Calculated properties

Crystal, Symmetry, Case, Theory, Remark, E_f [eV]
Mn6N, #12, "neutral N self-interstitial, 28-atom host supercell, Mn-rich regime", DFT-HSE06, doubtful: it includes the strain energy of another functional's geometry, -13.1
Ta13Cr3, #38, "neutral Cr monovacancy (14-fold site), 32-atom host supercell, Ta-rich regime", DFT-HSE06, doubtful: it includes the strain energy of another functional's geometry, 3.1
ordered Ni3In0.5Ga0.5, #123, "neutral antisite Ga on the In sublattice, 32 atoms per supercell, pure elements as reference", PET-OMat-S (machine-learned potential), -, -0.8
GaBP2, #156, "neutral Ga monovacancy (site 2 of 2), 32 atoms per supercell, pure elements as reference", TM, doubtful: it includes the strain energy of another functional's geometry, 1.7
TaW2CN2, P3m1, "neutral W vacancy (next to 6 N), 24-atom cell, from the pure elements", DFT-r2SCAN, -, 0.1
Hf2ZrAl, #123, "neutral Zr monovacancy, 32 atoms per supercell, pure elements as reference", DFT-PBEsol, -, 2.4
Hg2Zn4STe5, #8, "neutral antisite Hg on the Zn sublattice (site 4 of 4), 36 atoms per supercell, pure elements as reference", PET-MAD-S 1.6 (machine-learned potential), -, 0.9
Ca2Zn3Ga4Al, P-4m2, "neutral Zn vacancy (5-fold site), 40-atom cell, from the pure elements", r2SCAN+SOC, doubtful: it includes the strain energy of another functional's geometry, 1.1
TaNi14Ga, #123, "neutral Ni monovacancy (site 1 of 5), 32 atoms per supercell, pure elements as reference", r2SCAN+rVV10, -, 1.6
Na16Ba6N, #229, "neutral Na monovacancy (6-fold site), 46 atoms per supercell, pure elements as reference", DFT-HSE06, doubtful: it includes the strain energy of another functional's geometry, 0.5
NbWMo2, #225, "neutral antisite Mo on the W sublattice, 32 atoms per supercell, pure elements as reference", r2SCAN+SOC, -, 0.1
Hf2TiVO8, #47, "neutral antisite Ti on the Hf sublattice (site 2 of 2), 36 atoms per supercell, pure elements as reference", DFT-r2SCAN, doubtful, 1.4
NbCo4Ni, F-43m, "neutral Nb-on-Ni antisite, 24-atom cell, from the pure elements", DFT-r2SCAN, -, -0.5
Ti2Co2Cu2GaAl, #115, "neutral antisite Ga on the Cu sublattice, 32 atoms per supercell, pure elements as reference", BEEF-vdW, doubtful: it includes the strain energy of another functional's geometry, 0.1
Fe4Pt3Pd, #123, "neutral antisite Pd on the Fe sublattice, 32 atoms per supercell, pure elements as reference", DFT-r2SCAN, -, 0.2
W3MoSi2C6, P3m1, "neutral W vacancy (site 2 of 3), 48-atom cell, from the pure elements", r2SCAN+SOC, doubtful: it includes the strain energy of another functional's geometry, 2.1
MgZrPtPd, #216, "neutral antisite Pt on the Zr sublattice, 32 atoms per supercell, pure elements as reference", DFT-HSE06, doubtful: it includes the strain energy of another functional's geometry, 1.2
ZrCuSn, P31m, "neutral Cu-on-Sn antisite (3-fold site), 27-atom cell, from the pure elements", MACE-MPA-0 (machine-learned potential), -, 0.8
In2Al4N3P3, #156, "neutral Al monovacancy (site 3 of 4), 48 atoms per supercell, pure elements as reference", DFT-PBEsol, -, 4.5
CuZn2GaSe4, #160, "neutral Cu monovacancy, 32 atoms per supercell, pure elements as reference", DFT-r2SCAN, -, 0.6
Pd12In3Sb, #123, "neutral interstitial H atom, 32 atoms per supercell, pure elements as reference", DFT-HSE06, doubtful: it includes the strain energy of another functional's geometry, -0.5
Cs2Ga3, #69, "neutral Cs monovacancy (18-fold site), 30-atom host supercell, Cs-rich regime", DFT-PBEsol, -, 0.4
TaNb2AsP2, #44, "neutral As self-interstitial, 48 atoms per supercell, pure elements as reference", OFR2, doubtful: it includes the strain energy of another functional's geometry, 4.3
Fe3Co3Ga2, #47, "neutral antisite Ga on the Fe sublattice (next to 6 Co and 2 Fe), 32 atoms per supercell, pure elements as reference", PET-OMat-S (machine-learned potential), -, -0.4
TaCuGe, #62, "neutral antisite Ta on the Cu sublattice, 24 atoms per supercell, pure elements as reference", DFT-r2SCAN, -, 1.0
La3Y5S8, #166, "neutral S monovacancy (next to 3 La and 3 Y), 32 atoms per supercell, pure elements as reference", DFT-r2SCAN, -, 4.9
Cs2SnCl6, P-3m1, "neutral Cl vacancy, 27-atom cell, from the pure elements", DFT-PBEsol, -, 2.1
Ti2In, P63/mmc, "neutral O interstitial, 36-atom cell, from the pure elements", DFT (LDA), doubtful: it includes the strain energy of another functional's geometry, -5.3
Au5Ag6Cu, Immm, "neutral Ag vacancy (next to 4 Ag, 6 Au and 2 Cu), 36-atom cell, from the pure elements", DFT-PBEsol, -, 0.9
Cs2AuSb, #63, "neutral antisite Sb on the Au sublattice, 32 atoms per supercell, pure elements as reference", MS-PBEl, doubtful: it includes the strain energy of another functional's geometry, 0.9
Pd7Cu2, #162, "neutral Cu monovacancy, 27-atom host supercell, Pd-rich regime", DFT-r2SCAN, -, 1.2
ZrPd5Ga, P4/mmm, "neutral Pd-on-Ga antisite, 28-atom cell, from the pure elements", DFT-r2SCAN, -, 3.2